Sb4ScBi3Se6Te6 (Pm) / MS0 (remark: doubtful: it includes the strain energy of another functional's geometry) / mixing energy relative to Sb2Sc2Se3Te3 and Sb2Bi2Se3Te3 in the R3m structure: 6.922 meV atom⁻¹